DFT results

LiSiNO (Pmmn, #59); TASK (remark: doubtful); hole mass (harmonic mean over directions) 0.665 m_e
AgMnZnAsTe₄ (I4̄, #82); r²SCAN; hole mass (harmonic mean over directions) 0.629 m_e; largest spin moment on one atom 4.336 μB
Sc₆WO₁₂ (R3̄, #148), (0001)-plane biaxial strain: +2.4%, cell clamped out of plane; PBEsol (remark: doubtful); hole mass (harmonic mean over directions) 5.804 m_e
ordered Cs₀.₂₅Rb₀.₂₅K₀.₅CaAs (I4mm, #107); PBEsol; hole mass (harmonic mean over directions) 0.844 m_e